Computed values

β-Si3N4(0001) surface with 6.0 NH2 and 6.0 NH groups per nm², etch step (*N)2(*NH)SiF + HF(g) + HF(g) → (*N)(*NH)SiF2 + *NH + HF(g) (HF breaking the Si-N back bond (to *N), with a second HF as the proton's relay), in-plane supercell area: 1.50 nm2
functional: r2SCAN+rVV10
remark: not checked against measurements; a better way to the gas may need less
energy of the desorbed gaseous product relative to its adsorbed state: 0.36 eV

otherwise clean GaSb(110) surface, reaction C2H5* → H* + C2H4(g) (β-hydride elimination; the group's β H atom goes to a surface Sb atom that is three or more bonds from its site) at two bonded surface atoms (Ga-C2H5 and bare Sb), 1.58 nm² simulation cell
functional: HSE06-D3(BJ)//r2SCAN+rVV10
remark: not checked against measurements
energy needed to release the adsorbed product into the gas phase: 0.40 eV

amorphous SiO2 with 4.1×10¹⁴ F atoms/cm², etch step (*O)SiF3 + Cl2(g) → *OCl + SiClF3(g) (Cl2 breaking the last Si-O back bond; once the site has reacted with 2 HF), Si site with initial d(Si–F) = 1.56, 1.57, 1.57 Å and d(Si–O) = 1.60 Å, 1.45 nm² supercell
functional: r2SCAN+rVV10
remark: not checked against measurements; a better way to the gas may need less; one patch of a glass that a learned potential made; one site of one small amorphous model; the surface is metastable, as it has a lower form
energy of the desorbed gaseous product relative to its adsorbed state: 0.32 eV

bare GaAs(110), etch step *Ga + *AsH2 + HBr(g) → *Ga-Br + AsH3(g) (HBr turning AsH2 into AsH3; once the site has reacted with 2 HBr), 1.35 nm² cell
functional: RPBE//r2SCAN+rVV10
remark: not checked against measurements; a better way to the gas may need less
energy required to desorb the volatile reaction product: 0.28 eV

otherwise adsorbate-free GaN(10-10) slab with an applied in-plane strain of +1.5%, reaction NH3(g) + CH3* → NH2* + CH4(g) (exchange with a surface group; the molecule's H atom bonds to the surface group's C atom, and the rest of the molecule stays on the surface) at a surface Ga atom, co-adsorbed H on an adjacent N, slab supercell with 1.35 nm² surface area per side
functional: ωB97M-V//r2SCAN+rVV10
remark: not checked against measurements; includes a rearrangement after desorption
energy needed to release the adsorbed product into the gas phase: -0.08 eV

AlOF in the amorphous phase, ligand transfer F* + SiBr4 → Br* + SiFBr3, which hands Br to a top Al atom (originally bonded to 4 F and 2 O), in-plane supercell area: 1.39 nm2
functional: ωB97M-V//r2SCAN+rVV10
remark: not checked against measurements; includes a rearrangement after desorption; one site of one small amorphous model; the starting site has a lower form
energy of the desorbed gaseous product relative to its adsorbed state: -0.11 eV

amorphous Al2O3 with 7.2 × 10¹⁴ F atoms/cm², etch step *AlF2 + *O + HF(g) + H2O(g) → *AlF2-F + *O-H + H2O(g), where F is shared with Al (HF splitting its H-F bond over AlF2 and O, with H2O as the proton's relay), one Al at the site, starting with bonds of 1.65 and 1.72 Å to F and of 1.79 and 1.82 Å to O, simulation cell of 1.11 nm²
functional: r2SCAN+rVV10
remark: not checked against measurements; a better way to the gas may need less; one patch of a glass that a learned potential made; one site of one small amorphous model; other bonds change too; the surface is metastable, as it has a lower form
energy required to desorb the volatile reaction product: 1.16 eV

hydroxylated HfO2 (monoclinic) (-111), 2.3 terminal + 2.3 bridging OH/nm^2, reaction O-Ta(NMe2)4* + H2O → O-Ta(NMe2)3(OH)* + HNMe2 (co-reactant's ligand exchange; following O-H* + Ta(NMe2)5 → O-Ta(NMe2)4* + HNMe2; the grafted Ta is bonded to one O and one OH of the surface), 1.31 nm² simulation cell
functional: RPBE//r2SCAN+rVV10
remark: not checked against measurements; includes a rearrangement after desorption
energy needed to release the adsorbed product into the gas phase: -2.89 eV

2×1-reconstructed Si0.5Ge0.5(100) surface, one Cl per dimer atom, etch step (*Si)GeCl3 + Cl(g) → *Si• + GeCl4(g) (Cl• breaking the last Ge-Si back bond, from the Ge side; once the site has reacted with 2 Cl2), Ge site with initial d(Ge–Cl) = 2.17, 2.18, 2.19 Å and d(Ge–Si) = 2.53 Å, 1.22 nm² supercell
functional: RPBE//r2SCAN+rVV10
remark: not checked against measurements; includes the strain of a crowded layer; one random arrangement of the alloy
energy of the desorbed gaseous product relative to its adsorbed state: -0.20 eV

bare Pt(111) surface, reaction F* + SiF3* → SiF4 (ligand's removal by a reducing agent's fragment; following SiF4 → SiF3* + F*; the grafted Si is bonded to one Pt of the surface), 1.07 nm² simulation cell
functional: r2SCAN+rVV10
remark: not checked against measurements; includes a rearrangement after desorption; its electronic state is in doubt
energy needed to release the adsorbed product into the gas phase: -0.64 eV

amorphous Ta2O5 surface bearing 4.7 OH per square nanometer, etch step *Ta + *OH + HBr(g) → *Ta-Br + H2O(g) (HBr turning OH into H2O), initial-state d(Ta–O) = 1.86, 1.90, 1.93, 1.97, 2.16, 2.17 Å, 1.27 nm² surface cell
functional: rev-vdW-DF2//r2SCAN+rVV10
remark: not checked against measurements; a better way to the gas may need less; one patch of a glass that a learned potential made; the surface is metastable, as it has a lower form
energy required to desorb the volatile reaction product: 0.21 eV

beta-Ga2O3(010) bearing 5.8 terminal OH/nm² and 5.8 bridging OH/nm², etch step *Ga + *OH + HBr(g) → *Ga-Br + H2O(g) (HBr turning OH into H2O), lateral cell size: 1.37 nm²
functional: RPBE//r2SCAN+rVV10
remark: not checked against measurements; a better way to the gas may need less
energy required to desorb the volatile reaction product: 0.57 eV